Calculations on an O atom (bonded to 1 H at 1.05 Å and 2 Si at 1.72 Å; bonded to the added H; 4.2 Å into the amorphous SiO2 from the interface) at interstitial H (charge +1; 4.8 Å into the amorphous SiO2 from the interface) in a stack of SiO$_{2}$/Si(001) interface at a compressive biaxial strain of 1.5% with HSE06 ΔSCF (remark: atoms' shifts narrowly missed their lab check; one small model of the interface) yield a ΔBE(O 1s) vs. the interior mean of defect-free amorphous SiO$_{2}$ of 2.84 eV.

Calculations on a complex of a substitutional Y impurity at the Hf site and the F interstitial in monoclinic hafnium(IV) oxide (charge -2, atom: O with 2 Hf at 2.00 to 2.08 Å, 1 Y at 2.25 Å, 1 F at 2.32 Å and 1 O at 2.42 Å, 2.2 Å from the defect) with PBEsol ΔSCF on r2SCAN geometries (remark: such values missed their lab check) yield an O 1s core-level shift relative to the same site in the perfect crystal of -1.04 eV and an O 1s binding energy minus its site-averaged value in the defect-free lattice of -1.28 eV.

Calculations on an O atom (bonded to 2 Al at 1.80 to 1.83 Å and 1 Ga at 1.95 Å; 2.6 Å from the defect's centre; 1.2 Å into the amorphous Al2O3 from the interface) at an O vacancy (charge 0; 0.8 Å into the β-Ga2O3 from the interface) in a stack of amorphous Al$_{2}$O$_{3}$ layer on beta-Ga$_{2}$O$_{3}$(-201) with PBEsol ΔSCF on HSE06 geometries (remark: atoms' shifts narrowly missed their lab check; one small model of the interface; the glass has partly ordered; includes this model's interface dipole) yield an O 1s XPS binding-energy shift relative to the mean peak position in defect-free β-Ga$_{2}$O$_{3}$ of 0.93 eV, an initial-state part of the O 1s shift (relative to the mean line inside the β-Ga2O3 without the defect) of 0.57 eV and a final-state (screening) part of the O 1s shift (relative to the mean line inside the β-Ga2O3 without the defect) of 0.36 eV.

With LAK ΔSCF on r2SCAN geometries, we obtain for an O atom (of a hydroxyl; neighbours Zn at 1.99 Å (which has 4 O), Zn at 1.99 Å (4 O), In at 2.49 Å (4 O); H at 0.971 Å; 0.97 Å from the defect) at interstitial H (charge -1; as a hydroxyl; nearest metals Zn at 2.4 Å, Zn at 2.4 Å, In at 2.6 Å, In at 2.7 Å and Ga at 3.1 Å) in amorphous 5:1:6 indium-gallium-zinc oxide (remark: a learned potential made the glass; it may ionize in a larger cell; metals trap two of the electrons, and in HSE06 such forms are almost never as stable as charge +1; without the cell's charged background, about 0.2 eV higher per unit of positive charge) an E$_{B}$(O 1s) − ⟨E$_{B}$(O 1s, defect-free film)⟩ of 1.67 eV.